First-principles data

We ran HSE on O on N's site next to Zr on Al's site in wurtzite AlN in P63mc (charge -1, spin 1/2, about Cs symmetry, nucleus: Al with 4 N at 1.87 to 1.89 Å, 2.95 Å from the atom with the most spin, mean of 2 alike) (remark: the isotropic part lacks core polarization) and found that its smallest-magnitude principal value of the ²⁷Al hyperfine tensor is 5.14 MHz, its principal ²⁷Al hyperfine coupling of second-largest magnitude is 5.52 MHz and its largest-magnitude principal value of the ²⁷Al hyperfine tensor is 8.29 MHz.
When the complex formed by an yttrium substitutional on aluminum and a nitrogen substitutional on oxygen in alpha-Al2O3 in R-3c, no. 167 (charge 0, spin 1/2, about C1 symmetry, nucleus: Al with 5 O at 1.86 to 2.00 Å and 1 N at 1.88 Å, 1.88 Å from the atom with the most spin) is calculated with HSE (remark: the isotropic part lacks core polarization), the smallest-magnitude principal value of the ²⁷Al hyperfine tensor is -28.2 MHz, the principal ²⁷Al hyperfine coupling of second-largest magnitude is -30.0 MHz and the largest-magnitude principal value of the ²⁷Al hyperfine tensor is -30.5 MHz.
When an aluminum substitutional on yttrium in cubic O3Y2 (charge +2, spin 1, on the Y site with 6 O at a mean 2.28 Å, about C2 symmetry, nucleus: Al with 4 O at 1.82 to 1.86 Å, part of the defect, 2.89 Å from the atom with the most spin) is calculated with HSE (remark: the isotropic part lacks core polarization), the smallest-magnitude principal value of the ²⁷Al hyperfine tensor is -4.21 MHz, the principal ²⁷Al hyperfine coupling of second-largest magnitude is -4.66 MHz and the largest-magnitude principal value of the ²⁷Al hyperfine tensor is -4.90 MHz.
We ran HSE on the complex formed by interstitial hydrogen and an aluminum substitutional on germanium in α-quartz GeO2 in P3121, no. 152 (charge +1, spin 1/2, about C1 symmetry, nucleus: Al with 4 O at 1.69 to 1.82 Å, part of the defect, 1.82 Å from the atom with the most spin) (remark: HSE06, which gave the structure, may spread the hole too far; the isotropic part lacks core polarization) and found that its smallest-magnitude principal value of the ²⁷Al hyperfine tensor is -27.3 MHz, its principal ²⁷Al hyperfine coupling of second-largest magnitude is -30.1 MHz and its largest-magnitude principal value of the ²⁷Al hyperfine tensor is -30.7 MHz.
When the complex formed by interstitial copper and an aluminum substitutional on hafnium in baddeleyite-type HfO2 (charge +3, spin 1/2, about C1 symmetry, nucleus: Al with 6 O at 1.85 to 2.18 Å and 1 Cu at 2.53 Å, part of the defect, 2.96 Å from the atom with the most spin) is calculated with HSE (remark: the isotropic part lacks core polarization), the smallest-magnitude principal value of the ²⁷Al hyperfine tensor is 0.14 MHz, the principal ²⁷Al hyperfine coupling of second-largest magnitude is -1.39 MHz and the largest-magnitude principal value of the ²⁷Al hyperfine tensor is -1.61 MHz.
When Al on Zr's site next to C on O's site in monoclinic ZrO2 in P21/c (charge +2, spin 1/2, on the O site with 3 Zr at a mean 2.09 Å, about C1 symmetry, nucleus: Al with 4 O at 1.81 to 1.94 Å and 1 C at 1.94 Å, part of the defect, 1.94 Å from the atom with the most spin) is calculated with HSE (remark: the isotropic part lacks core polarization), the smallest-magnitude principal value of the ²⁷Al hyperfine tensor is 92.4 MHz, the principal ²⁷Al hyperfine coupling of second-largest magnitude is 93.9 MHz and the largest-magnitude principal value of the ²⁷Al hyperfine tensor is 117 MHz.
We ran HSE on the complex formed by an aluminum substitutional on zirconium and an aluminum substitutional on zirconium in HfO4Zr in Pc, no. 7 (polar orthorhombic phase, Hf and Zr in alternate (001) planes, charge -1, spin 1/2, about C1 symmetry, nucleus: Al with 5 O at 1.86 to 2.20 Å, part of the defect, 2.74 Å from the atom with the most spin) (remark: this charge is never the stable one; the isotropic part lacks core polarization) and found that its smallest-magnitude principal value of the ²⁷Al hyperfine tensor is -3.41 MHz, its principal ²⁷Al hyperfine coupling of second-largest magnitude is -5.16 MHz and its largest-magnitude principal value of the ²⁷Al hyperfine tensor is -5.26 MHz.
When the complex formed by interstitial hydrogen and an aluminum substitutional on silicon in O4SiZr in I41/amd, no. 141 (charge +1, spin 1/2, about C1 symmetry, nucleus: Al with 4 O at 1.68 to 1.81 Å, part of the defect, 1.81 Å from the atom with the most spin) is calculated with HSE (remark: the isotropic part lacks core polarization), the smallest-magnitude principal value of the ²⁷Al hyperfine tensor is -18.1 MHz, the principal ²⁷Al hyperfine coupling of second-largest magnitude is -22.2 MHz and the largest-magnitude principal value of the ²⁷Al hyperfine tensor is -22.9 MHz.
We ran HSE on the complex formed by a boron substitutional on silicon and an aluminum substitutional on silicon in β-N4Si3 (charge -1, spin 1/2, about Cs symmetry, nucleus: Al with 4 N at 1.82 to 1.90 Å, part of the defect, 1.9 Å from the atom with the most spin) (remark: the isotropic part lacks core polarization) and found that its smallest-magnitude principal value of the ²⁷Al hyperfine tensor is -24.9 MHz, its principal ²⁷Al hyperfine coupling of second-largest magnitude is -25.4 MHz and its largest-magnitude principal value of the ²⁷Al hyperfine tensor is -26.2 MHz.